Computed values

harmonic transition-state theory on r2SCAN+rVV10//rev-vdW-DF2 predicts that N$_{2}$O* → N$_{2}$* + O* on acac-precovered Ir(111) (3.1 acac/nm²) (1.61 nm² cell, acac: acetylacetonate) (remark: the same calculation in rev-vdW-DF2 missed its lab check on clean surfaces' barriers; the layer has a lower arrangement that the search missed; the search may have missed a lower arrangement of the layer) has a log10 of the probability of reaction per impinging gas molecule at 300 °C, provided the layer does not block it of 0.0. harmonic transition-state theory on optB88-vdW//rev-vdW-DF2 predicts that MoF$_{6}$* → MoF$_{5}$* + F* on Mo(110) precovered with 14.3 Al/nm² (slab cell with a surface area of 1.12 nm²) (remark: the same calculation in rev-vdW-DF2 missed its lab check on clean surfaces' barriers; the saddle is mainly another motion than the bond's breaking; may be too fast, as any rise to the separated fragments isn't counted) has a log10 of the reactive sticking coefficient at 300 °C of 0.0.